Compound & Symmetry & Theory & Remark & Energy of mixing from Li2MnBr2Cl2 and Na2MnBr2Cl2 in the Pmm2 structure [meV/atom] \\
\hline
NaLi3Mn2Br4Cl4 & Pm & r2SCANh & doubtful: it includes the strain energy of another functional's geometry & -0.290 \\